First-principles data

DyAuIn2 [I4/mmm, tetragonal]
functional: linear response in r2SCAN
electron-phonon mass enhancement parameter λ: 0.39

SrPdIn [Pnma, orthorhombic]
functional: linear response in r2SCAN
electron-phonon mass enhancement parameter λ: 0.30

Nb8Ru [I4/mmm]
functional: linear response in PBEsol
electron-phonon mass enhancement parameter λ: 0.60

Mg6Rh5Au [Cmmm, orthorhombic]
functional: linear response in PBEsol
electron-phonon mass enhancement parameter λ: 0.15

Sc5As2Se4 [C2/m, monoclinic]
functional: linear response in r2SCAN
electron-phonon mass enhancement parameter λ: 0.18

HfVB4 [P6/mmm, hexagonal]
functional: linear response in r2SCAN
electron-phonon mass enhancement parameter λ: 0.34

tetragonal Zr2Cu
functional: linear response in r2SCAN
electron-phonon mass enhancement parameter λ: 0.49

Ca2Zn2Si3 [Cmcm, orthorhombic]
functional: linear response in r2SCAN
electron-phonon mass enhancement parameter λ: 0.43

SrLa5In6 [Immm, orthorhombic]
functional: linear response in r2SCAN
electron-phonon mass enhancement parameter λ: 0.45

Ca7Pd2Au2 [Imm2]
functional: linear response in r2SCAN
electron-phonon mass enhancement parameter λ: 0.19

Mg6Pd [Cmcm, orthorhombic]
functional: linear response in r2SCAN
electron-phonon mass enhancement parameter λ: 0.24

ScHf [P-6m2, hexagonal]
functional: linear response in r2SCAN
electron-phonon mass enhancement parameter λ: 0.60